DFT results

r²SCAN predicts that YbNiGa in Pnma has a magnetic moment of 0.00 μB/atom.
r²SCAN gives Sr2Be2TiO6 in R-3m a magnetic moment of 0.00 μB/atom.
r2SCAN+rVV10 gives Rh₂TiTe₄ in C2/m a magnetic moment of 0.00 μB/atom.
r²SCAN predicts that NbPSe in Immm has a magnetic moment of 0.00 μB/atom.
r²SCAN predicts that Sr₃ErRhO₆ in R3̄c (remark: 4f moments left out) has a magnetic moment of 0.00 μB/atom.
r2SCAN+rVV10 gives LiMgI₃ in P3̄1m a magnetic moment of 0.00 μB/atom.
r²SCAN predicts that SmCu₄Al₈ in I4/mmm (remark: 4f moments left out) has a magnetic moment of 0.00 μB/atom.
r²SCAN gives Ca3S2F2 in R-3m a magnetic moment of 0.00 μB/atom.
r²SCAN gives La₃V₂N₆ in I4/mmm a magnetic moment of 0.00 μB/atom.
r2SCAN+rVV10 predicts that Na₂ZrS₃ in C2/m has a magnetic moment of 0.00 μB/atom.
r2SCAN+rVV10 predicts that ordered Mg₀.₅Cd₀.₅Cl₂ in P2/m has a magnetic moment of 0.00 μB/atom.
r²SCAN predicts that Pt₂In₂Sn in P6₃/mmc has a magnetic moment of 0.00 μB/atom.